First-principles data

HSE06 ΔSCF on r2SCAN geometries run on amorphous InGaZnO4 (a-InGaZnO4), O atom (neighbours Ga at 1.89 Å (which has 4 O), In at 2.12 Å (6 O), Zn at 2.17 Å (4 O), In at 2.19 Å (5 O); 2.78 Å from the defect) at an O vacancy (charge 0; the missing O was bonded to 1 In, 1 Ga and 2 Zn; nearest metals In at 1.7 Å, Zn at 1.9 Å, Zn at 2.1 Å, Ga at 2.6 Å and In at 3.3 Å) (remark: not checked against measurements; a learned potential made the glass) finished: oxygen 1s core-level binding energy minus its mean value in the film without defects = 0.61 eV
B2GP-PLYP-D3(BJ)//ωB97X-D3(BJ) run on gas-phase dissociative ionization e⁻ + TiCpCl2 → TiCpCl + Cl⁺ + 2 e⁻ (remark: not checked against measurements) finished: thermochemical threshold at 0 K = 17.38 eV